Simulation summary

orthorhombic Sc2ZrCoCu2Al3 (space group Amm2), neutral copper on the scandium site, 36-atom cell
functional: DFT (r2SCAN)
density of states within about 0.4 eV of the Fermi energy: 0.737 states/eV per atom

tetragonal VFe4Ga3 (space group I4/mmm)
functional: DFT-PBEsol
density of states within about 0.4 eV of the Fermi energy: 0.923 states/eV per atom
spin polarization around the Fermi energy: -30.34 %
largest atomic spin magnetic moment: 0.309 μ_B

orthorhombic Hf2TiNi4Si4 (space group Immm), cobalt on the nickel site, 1 in 12
functional: hybrid DFT (HSE06)
density of states within about 0.4 eV of the Fermi energy: 0.250 states/eV per atom

orthorhombic RuCoAl2 (space group Pmm2), neutral aluminum monovacancy (next to 6 Al, 2 Co and 6 Ru), 24-atom cell
functional: r2SCAN+SOC
density of states within about 0.4 eV of the Fermi energy: 0.708 states/eV per atom

Ti4NiAgAl6 (space group Imm2), neutral Al vacancy (site 3 of 6), 24-atom cell
functional: hybrid DFT (HSE06)
density of states within about 0.4 eV of the Fermi energy: 0.520 states/eV per atom

tetragonal Fe9PtNi2 (space group P4/mmm), silver on the iron site (next to 8 Fe), 1 in 18
functional: DFT (r2SCAN)
density of states within about 0.4 eV of the Fermi energy: 0.812 states/eV per atom
spin polarization around the Fermi energy: -68.69 %
largest atomic spin magnetic moment: 2.990 μ_B

monoclinic La2RhAl4Ge2 (space group C2/m), neutral hydrogen interstitial defect, 36-atom cell
functional: r2SCAN+SOC
density of states within about 0.4 eV of the Fermi energy: 0.369 states/eV per atom

tetragonal La2ScAg (space group P4mm)
functional: DFT (r2SCAN)
density of states within about 0.4 eV of the Fermi energy: 1.338 states/eV per atom

Mg2Au2Ag (space group P4/mbm), neutral Au vacancy, 30-atom cell
functional: r2SCAN+SOC
density of states within about 0.4 eV of the Fermi energy: 0.299 states/eV per atom

NiAs-type ScTe (space group P6_3/mmc), magnesium on the scandium site, 12.5% Mg
functional: DFT (r2SCAN)
density of states within about 0.4 eV of the Fermi energy: 0.660 states/eV per atom

hexagonal HfRh6Si4 (space group P-6m2), neutral silicon monovacancy (9-fold site), 33-atom cell
functional: optB86b-vdW
density of states within about 0.4 eV of the Fermi energy: 0.469 states/eV per atom

tetragonal Mn7PdN2 (space group P4/mmm), oxygen on the nitrogen site, 1 in 8
functional: DFT (r2SCAN)
density of states within about 0.4 eV of the Fermi energy: 0.774 states/eV per atom
spin polarization around the Fermi energy: 29.59 %
total spin magnetic moment of the cell: 81.87 μ_B
largest atomic spin magnetic moment: 3.507 μ_B

cubic ordered Ta0.5Nb0.5 (space group Fd-3m), titanium on the niobium site, 1 in 16
functional: DFT-PBEsol
density of states within about 0.4 eV of the Fermi energy: 1.390 states/eV per atom

orthorhombic TiW2MoAl12 (space group Pmm2), neutral molybdenum on the tungsten site (site 2 of 2), 32-atom cell
functional: DFT-PBEsol
density of states within about 0.4 eV of the Fermi energy: 0.427 states/eV per atom

rhombohedral Sc3C2 (space group R-3c), hafnium on the scandium site, 1 in 18
functional: hybrid DFT (HSE06)
remark: doubtful: the cells may differ in a second way, such as a distortion that only some of them made, so their differences needn't come from the stated change
density of states within about 0.4 eV of the Fermi energy: 0.426 states/eV per atom

MgCuPI (space group Pmm2), neutral Cu-on-P antisite, 32-atom cell
functional: DFT (LDA)
density of states within about 0.4 eV of the Fermi energy: 0.369 states/eV per atom